Calculated properties

[r²SCAN] orthorhombic FeRh₂Pt₅ (#69): Fe 3d PDOS per atom integrated over occupied states = 6.4, centroid of the occupied Fe 3d PDOS (E_F = 0) = -3.77 eV, Rh 4d PDOS per atom integrated over occupied states = 8.2, centroid of the occupied Rh 4d PDOS (E_F = 0) = -2.67 eV, Pt 5d PDOS per atom integrated over occupied states = 8.9, centroid of the occupied Pt 5d PDOS (E_F = 0) = -3.62 eV
[r²SCAN] chalcopyrite Ga₀.₅Al₀.₅As: average net Bader charge per Ga atom = 0.78 e, average net Bader charge per Al atom = 2.08 e, average net Bader charge per As atom = -1.43 e
[r²SCAN] orthorhombic FeZn₂ (#63): real relative permittivity (n² − k²) at 633 nm = -4.3, imaginary part of the dielectric function at 633 nm = 19
[r2SCAN+rVV10] K6AlBi3 (P21/m): enthalpy of formation = -0.49 eV/atom